Computed values

Q: What does PBE0-D3(BJ) give for gaseous Sn(OH)4?
A: The d_Sn-O (central atom-ligand bond) is 1.945 Å, the partial charge on the central Sn from IAO population analysis is 1.89 e and the q_Bader(Sn), central atom is 2.48 e.

Task: estimate the optB88-vdW//rev-vdW-DF2 result for ring ligand loss from adsorbed Co(cyclo[C(CHCH3)CHCHCHCH]) to give Co* and cyclo[C(CHCH3)CHCHCHCH]* on the Si termination of CoSi2(111) (remark: the same calculation in rev-vdW-DF2 missed its lab check; the program warned about an electronic state).
Answer: activation energy from the adsorbed reactant 1.30 eV

Q: What does r2SCAN-D4//ωB97X-D3(BJ) give for the gas-phase dissociative ionization e⁻ + MoF5(NHMe) → MoF4(NHMe) + F⁺ + 2 e⁻ (remark: not checked against measurements)?
A: The thermochemical reaction threshold ΔE(0 K) is 21.24 eV.

Task: estimate the r²SCAN result for a Zn atom (bonded to 4 O and 1 H; to 4 O without the defect; 1.76 Å from the defect) at interstitial H (charge -1; as H on metal; nearest metals Ga at 1.6 Å, Zn at 1.8 Å, Ga at 3.0 Å, Ga at 3.3 Å and Zn at 3.4 Å) in a-In–Ga–Zn–O with cation ratio In:Ga:Zn = 1:3:2 (remark: such values missed their lab check; a learned potential made the glass; usually not the lowest form at this charge).
Answer: C_Q (e²qQ/h) of ⁶⁷Zn -19.8 MHz and EFG tensor asymmetry 0.53

Task: estimate the RPBE//rev-vdW-DF2 result for Hacac* → acac* + H* on the Ru(0001) surface (Hacac: acetylacetone (enol), acac: acetylacetonate).
Answer: apparent activation barrier, referenced to the gas-phase reactant 0.82 eV

Task: estimate the r2SCAN+rVV10 result for a full inhibitor layer of HCOOH (bound by HCOOH → CHO2* + ½ H2) on clean TiN(100) (A = 1.78 nm², θ = 5.6 molecules nm⁻²) (remark: its electronic state is in doubt).
Answer: work function φ 3.49 eV

Task: estimate the HSE result for an antimony-on-nitrogen substitution (SbN) in β-Si3N4 (charge +1, spin 1/2, on the N site with 3 Si at a mean 1.74 Å, about Cs symmetry, nucleus: Si with 3 N at 1.72 to 1.77 Å and 1 Sb at 2.41 Å, 2.41 Å from the atom with the most spin, mean of 2 alike) (remark: this charge is never the stable one; the isotropic part lacks core polarization).
Answer: eigenvalue of A(²⁹Si) closest to zero 4.81 MHz, median-magnitude eigenvalue of A(²⁹Si) 9.47 MHz and largest-magnitude principal component of A(²⁹Si) 10.6 MHz

Task: estimate the ωB97X-D3(BJ) result for gaseous TiHCl⁻ (quartet, anion of: chlorohydridotitanium) (remark: a ground state's spin is unsure).
Answer: net atomic charge of titanium in the Hirshfeld scheme -0.26 e, net atomic charge of hydrogen in the Hirshfeld scheme -0.29 e, net atomic charge of chlorine in the Hirshfeld scheme -0.45 e, Hirshfeld spin density on Ti 2.91, Hirshfeld spin density on H 0.03 and Hirshfeld spin density on Cl 0.06

Task: estimate the transition-state theory on r2SCAN+rVV10 result for the reaction [CH3O3S]* + MoO2Cl2 → Cl* + [CH3O3S]MoO2Cl at a full inhibitor layer of methanesulfonic acid (bound by MeSO3H + OH* → CH3SO3* + H2O; 3.4 per nm²), less one molecule per cell, on amorphous SiO2 with 4.1 OH per nm² (1.45 nm² cell, gas at 10 Pa) (remark: not checked against measurements; one patch of a glass that a learned potential made; the slab has a lower form; with estimated vibrations).
Answer: log10(r_net / s⁻¹) per site at 250 °C, competing reactions neglected -8.9, log10(r_net / s⁻¹) per site at 400 °C, competing reactions neglected -7.1 and log10(r_net / s⁻¹) per site at 550 °C, competing reactions neglected -6.0

Task: estimate the DD-r2SCAN result for a copper-on-indium substitution (CuIn) in c-In2O3 (6-coordinate In site, mean In–O bond length 2.18 Å, spin-only moments 2 μB (charge 0) and 1 μB (charge -1), charge -1 in a higher-lying local minimum).
Answer: (0/-) thermodynamic transition level above the valence band edge 2.20 eV and (0/-) thermodynamic transition level below the conduction band edge 1.32 eV

Q: What does HSE give for a ruthenium-on-yttrium substitution (RuY) in YAl3N4 (yttrium aluminum nitride) [Cm, #8] (ordered alloy, elemental reference states for all atomic chemical potentials) (remark: a hybrid suits this metal reservoir poorly; not checked against measurements)?
A: The formation energy at the VBM for charge state -1 is 7.31 eV and the formation energy at the VBM for charge state -2 is 10.84 eV.

Task: estimate the PBEsol ΔSCF on r2SCAN+rVV10 geometries result for a surface O atom (bonded to 3 Hf, and to Si of the adsorbate; 1.0 Å below the adsorbate-free surface's top heavy atom) beside intact adsorbed Si(nPr)(OMe)3 on monoclinic HfO2(-111) hydroxylated to 2.3 bridged and 2.3 terminal OH groups/nm² (0.76 nm⁻² coverage) (remark: its lab check passed, but had no case like this).
Answer: oxygen 1s ionisation energy referred to the adsorbate-free surface's vacuum level after calibration against a single measured line 536.04 eV and binding energy offset of the oxygen 1s photoemission peak from the substrate's own peak 0.69 eV

Task: estimate the ωB97M-V/SMD//B3LYP-D4 result for the aqueous reaction in which the HO2⁻ anion oxidizes the silicon–germanium bond of the SiGe model cluster SiH2(OH)-Ge(GeH3)3 (3 more waters included explicitly, 1 mol dm⁻³ etchant, oxidation proceeds stepwise) (remark: this method missed its lab check).
Answer: E_elec(RC) rel. to isolated reactants -72.6 kJ/mol, electronic energy of TS1 (Si–O bond formation) relative to the isolated reactants -49.0 kJ/mol, electronic energy of the intermediate (IM, adduct) relative to the separated-reactant asymptote -71.1 kJ/mol, electronic energy of the second transition state relative to the separated reactants (Ge-O forms, Si-Ge breaks, O-O breaks and H transfer) -55.5 kJ/mol and electronic energy change from the isolated reactants to the product complex -510.6 kJ/mol

Q: What does DD-PBE0 on r2SCAN+rVV10 geometries give for Al-doped rutile TiO2 with 2 Al replacing Ti and 1 O vacancy per 8 formula units (most energetically favorable configuration examined, (101) film epitaxially constrained to the RuO2 lattice, symmetry P1) (remark: not checked against measurements)?
A: The theoretical VBM–CBM gap is 3.79 eV.

Task: estimate the r2SCAN+rVV10 result for a surface N atom (bonded to 4 Ta, and to C of the adsorbate; 0.3 Å above the adsorbate-free surface's top heavy atom) beside intact adsorbed acetic acid on clean cubic TaN(100) in a distorted geometry (0.65 nm⁻² coverage) (remark: the thin slab distorts; the surface is metastable, as it has a lower form; at best metastable, as a reacted form is lower).
Answer: minimum N–Ta bond length 2.22 Å, max. N-Ta bond distance 2.27 Å and r(N_surf–C_ads) 1.47 Å

Q: What does PBEsol on r2SCAN+rVV10 geometries give for (Sc_Al, V_N) defect pair at the 180° domain wall parallel to (10-10) in hexagonal wurtzite AlN (zigzag inversion domain boundary IDB*, charge state +1, defect at fractional coordinates (0.333, 0.667, 0) and (0.333, 0.667, 0.5) of the non-polar parent cell, one defect per 93 Å² of wall) (remark: not checked against measurements; uncorrected for its images' field, which can attract the wall)?
A: The E_b to the domain wall (positive if attractive) is 0.232 eV and the abs(E_domain 1 − E_domain 2) of the defect is 0.183 eV.

Task: estimate the ωB97M-V/SMD//B3LYP-D4 result for the formation of H2O and SiF(OH)(SiH3)(OSiH3) from H2O2 and SiF(OH)(SiH3)2 in aqueous solution (1 M undissociated species in pure water, implicit solvent only) (remark: checked against only a few measurements).
Answer: free energy of reaction ΔG_r (T = 25 °C) -547.4 kJ/mol and ΔE_elec of reaction -563.2 kJ/mol

Q: What does r²SCAN give for a cobalt-on-gallium substitution (CoGa) in InGaZnO4 (indium gallium zinc oxide) [P2/m, #10] (cation-ordered structure, total magnetic moment 4 μB for q = 0 and 3 μB for q = -1) (remark: this method missed its lab check)?
A: The (0/-) thermodynamic transition level above the valence band edge is 1.55 eV and the (0/-) thermodynamic transition level below the conduction band edge is 0.24 eV.

Q: What does optB88-vdW//rev-vdW-DF2 give for the F-transfer step from adsorbed SiHF to the Mo(321) surface, SiHF* → SiH* + F* (remark: not checked against measurements)?
A: The reaction energy with each species adsorbed separately is -0.52 eV.

Q: What does LAK on r2SCAN geometries give for an O atom (bonded to 2 In and 1 Ga; 2.92 Å from the defect) at an O vacancy holding one H (charge +1; as H on metal; the missing O was bonded to 3 In; nearest metals In at 1.8 Å, In at 2.2 Å, In at 2.3 Å, In at 3.2 Å and In at 3.6 Å) in a-In–Ga–Zn–O with cation ratio In:Ga:Zn = 10:1:1 (remark: such values missed their lab check; a learned potential made the glass)?
A: The C_Q (e²qQ/h) of ¹⁷O is 4.57 MHz.

Task: estimate the r2SCAN with semicore states result for an In atom (bonded to 6 O at 2.08 to 2.31 Å) in a-InGaO (In:Ga = 1:1) (defect-free quenched configuration #3) (remark: such values missed their lab check, which had only other elements; a learned potential made the glass).
Answer: ¹¹⁵In nuclear quadrupole coupling constant (C_Q) -152 MHz

Task: estimate the ωB97X-D3(BJ) result for gaseous ZrCl3(NCO)⁻ (doublet, anion of: trichloro(isocyanato)zirconium).
Answer: Zr–Cl distance (center to ligand) 2.423 Å, distance between Zr and N 2.117 Å, minimum bond angle θ(Cl–Zr–Cl) 101 °, largest Cl–Zr–Cl bond angle 131 °, minimum Cl-Zr-N angle 99 ° and maximum Cl-Zr-N angle 129 °

Task: estimate the DD-r2SCAN result for aluminum at a substitutional site (AlC) in C [Fd-3m, #227] (total spin moment of 2 μB in the +1 charge state and 1 μB in the 0 charge state) (remark: such values missed their lab check).
Answer: spectral width of the emission at T = 0 K (e⁻ capture, initial q = +1) 0.37 eV

Q: What does r2SCAN+rVV10 give for the etch step (*C)3Si(OH) + HF(g) + HF(g) → (*C)2SiF(OH) + *CH + HF(g) (HF breaking the Si-C back bond, with a second HF as the proton's relay) on 4H-SiC(0001) slab with one OH adsorbed on each top-layer Si atom (in-plane cell area of 0.98 nm²) (remark: on the hexagonally stacked one of this polytype's two terraces)?
A: The change in outward dipole moment per cell after the reaction step and removal of any gaseous product, relative to the surface before the step is -0.07 e Å.

Task: estimate the HSE06-D3(BJ)//r2SCAN+rVV10 result for MoOF4 adsorbed on native cobalt oxide, modelled as wurtzite CoO(0001) with 5.7 bridging OH/nm² (supercell area of 1.40 nm²) (remark: not checked against measurements; includes a rearrangement of the surface).
Answer: energy of molecular adsorption, with negative values meaning bound -2.83 eV

Q: What does r2SCAN-D4/SMD//B3LYP-D4 with no outer waters give for the aqueous conversion of [Ta(CH4N2O)(OH)5] (octahedral, singlet, ligand bound by 1 carbonyl O) to [TaO(CH4N2O)(OH)3] (trigonal bipyramidal, singlet, ligand bound by 1 carbonyl O) (balanced by liquid water; ligand, in any protonation state: urea) (remark: not checked against measurements)?
A: The ΔG°(25 °C) is 12.4 kJ/mol.

Q: What does PBE0-D3(BJ) give for the gas-phase reaction BH2(OtBu) → BH2(OH) + Me2C=CH2 (remark: not checked against measurements)?
A: The heat of reaction at 298 K (ΔH, negative if exothermic) is 68.0 kJ/mol and the ΔrS(298 K, 1 bar) is 173 J/(mol K).

Task: estimate the r2SCAN-D4/SMD//B3LYP-D4 result for the aqueous cleavage of the Si-N bond of SiF3-NH2 (a cluster model of silicon nitride) by HF (3 further explicit waters, etchant at 1 mol/L, associative path) (remark: this method missed its lab check; ωB97M-V's Si-N barriers are far below those from measured etch rates).
Answer: free energy of activation ΔG_act (25 °C, max. rise from reactants or any prior minimum) 67.9 kJ/mol and lg(k/s⁻¹) per bond from Eyring theory at 25 °C and c(etchant) = 1 mol/L 0.9

Task: estimate the r2SCAN-D4//ωB97X-D3(BJ) result for the gas-phase dissociative ionization e⁻ + LaCl2Br → LaClBr + Cl⁺ + 2 e⁻ (remark: not checked against measurements).
Answer: thermochemical reaction threshold ΔE(0 K) 18.31 eV

Task: estimate the ωB97M-V//ωB97X-D3(BJ) result for the dissociative (e,2e) reaction of gas-phase GeCl2I leading to neutral GeClI and the Cl⁺ ion (remark: not checked against measurements).
Answer: thermochemical reaction threshold ΔE(0 K) 15.06 eV

Q: What does r2SCAN+rVV10 give for the ligand transfer F* + SiHCl(CH3)2 → Cl* + SiHF(CH3)2, which hands Cl to a top La atom (originally bonded to 9 F) on (0001) LaF3 (cell area 1.33 nm²) (remark: not checked against measurements; includes a rearrangement after desorption)?
A: The product desorption energy is -0.20 eV.

Task: estimate the CCSD(T)//ωB97X-D3(BJ) result for F atom loss from gaseous BF3(OH2) to form BF2(OH2) (remark: not checked against measurements).
Answer: 0 K bond dissociation energy 7.43 eV